DFT results

We ran r²SCAN ΔSCF on a Hf atom (bonded to 6 O at 2.00 to 2.34 Å and 1 Cl at 2.62 Å; bonded to the added Cl; 2.9 Å into the orthorhombic Hf0.5Zr0.5O2 from the electrode's outer plane that the polarization points towards) at interstitial Cl (1.5 Å into the orthorhombic Hf0.5Zr0.5O2 from the electrode's outer plane that the polarization points towards) in a stack of orthorhombic Hf₀.₅Zr₀.₅O₂ slab between the (111) surfaces of two TiN electrodes, with a further 5.6 O atoms per square nanometre (remark: atoms' shifts narrowly missed their lab check; one small model of the interface; the oxide has a head-to-head domain wall; includes a wider rearrangement of the stack; atoms move off their sites; a final state screened by an electron from the metal, up to 1 eV under the poorly screened one; the oxide's binding energies are probably too high) and found that its Fermi-referenced Hf 4f binding energy of the solid minus the vacuum-referenced value for HfF₄ gas is -8.24 eV.
We ran LAK ΔSCF on r²SCAN geometries on a Hf atom (bonded to 6 O at 2.08 to 2.22 Å; 2.9 Å into the amorphous HfO2 from the electrode's outer plane) in a stack of amorphous HfO2 between TiN(111) electrodes with 5.2 more O per nm² (remark: atoms' shifts narrowly missed their lab check; one small model of the interface; the stack has a lower, rebuilt form; a final state screened by an electron from the metal, up to 1 eV under the poorly screened one; the oxide's binding energies are probably too high) and found that its Fermi-referenced Hf 4f binding energy of the solid minus the vacuum-referenced value for HfF₄ gas is -8.07 eV.
When a Hf atom (bonded to 6 O at 2.08 to 2.38 Å; 3.9 Å from the defect's centre; 2.8 Å into the monoclinic HfO2(010) from the electrode's outer plane) at H on O's site (1.8 Å into the monoclinic HfO2(010) from the electrode's outer plane) in a stack of m-HfO₂(010) sandwiched by Mo(110) electrodes is calculated with PBEsol ΔSCF on r²SCAN geometries (remark: atoms' shifts narrowly missed their lab check; one small model of the interface; atoms move off their sites; a final state screened by an electron from the metal, up to 1 eV under the poorly screened one; the oxide's binding energies are probably too high), the Fermi-referenced Hf 4f binding energy of the solid minus the vacuum-referenced value for HfF₄ gas is -8.92 eV.